Formula	Symmetry	Case	experimental value	Functional	Result
Rb₂TeI₂Cl₄	P-1	gap: HSE06, wavelength: 589, thickness: 500	-	an independent-particle absorption spectrum (r²SCAN+rVV10, shifted to HSE06's gap)	calculated absorption onset offset E_onset − Eg 0.39 eV; variation of the optical absorption onset with polarisation 0.02 eV; optical absorption coefficient α at 589 nm 0.00 per μm; maximum theoretical power conversion efficiency (PCE) of a solar absorber layer 500 nm thick 5.1 %; n(589 nm) 2.44; birefringence at a wavelength of 589 nm 0.842
LiPdH	P4/mmm	-	-	linear response in r²SCAN	electron-phonon mass enhancement parameter λ at the r2SCAN level 0.25
NiSiSe	Pca2₁	-	-	HSE06 hybrid DFT	calculated band gap 0.37 eV
Pb₂OF₂	P4₂/nmc	-	-	r2SCAN meta-GGA	calculated band gap 3.30 eV
PtNaSi₃	I4mm	-	-	r2SCAN meta-GGA	enthalpy of formation -0.32 eV/atom
Th₂NaS₆	Pmm2	-	-	r²SCAN+rVV10	optical transmission window width above the lowest-energy plasmon 0.68 eV; photon-energy span of the hyperbolic band 1.34 eV; C*ab 7; CIE 1976 lightness (L*) 46; CIELAB a* 1; b* (yellowness/blueness) -7
ordered PtSe₀.₅S₀.₅	P-4m2	-	-	r2SCAN meta-GGA	electronic dielectric constant 13.52; frequency of the lowest-lying optic mode at the zone centre 100 cm^-1; highest phonon frequency at Γ with the non-analytical term correction 428 cm^-1
ThSiTe	I4/mmm	-	-	r²SCAN+rVV10	enthalpy of formation -1.02 eV/atom
KLiO	Cmce	-	-	r²SCAN+rVV10	crystal density 2.41 g/cc; decomposition energy ΔEd (compound minus competing phases) 7 meV atom⁻¹; cohesive energy (E_coh) 3.40 eV/atom
ordered Cs₀.₅Rb₀.₅O	Pmmn	-	-	r2SCAN meta-GGA	electronic dielectric constant 2.78; frequency of the lowest-lying optic mode at the zone centre 27 cm^-1; highest phonon frequency at Γ with the non-analytical term correction 823 cm^-1
λ-tantalum pentoxide	Pbam	-	Ta2O5 (phase not stated): electronic permittivity 4.8	r2SCAN meta-GGA	electronic dielectric constant 5.31
Au₄Mg₃LiGe₄	P-43m	-	-	r2SCAN meta-GGA	mean atomic volume 19.4 Å3/atom
Th2GeP	R-3m	-	-	DFT (PBEsol)	mean atomic volume 25.9 Å3/atom
Ni₂CaGeP	I4mm	-	-	r2SCAN meta-GGA	magnetic moment 0.00 μB per atom
InGeTe3	R-3	-	-	r2SCAN meta-GGA	calculated band gap 0.91 eV
Zr₄C₃O	Pm-3m	-	-	r2SCAN meta-GGA	enthalpy of formation -1.49 eV/atom